Bi₄Ge₃O₁₂(100)/TaON(100) heterojunction by r2SCAN+rVV10 with HSE06 band edges (remark: this method missed its lab check) -> E_c(Bi₄Ge₃O₁₂) - E_c(TaON) 0.80 eV
tetragonal Mg₂Pt₂In (P4/mbm) by r²SCAN -> V_zz(Pt) -13.0 ×10²¹ V/m², Pt-site field-gradient asymmetry parameter 0.13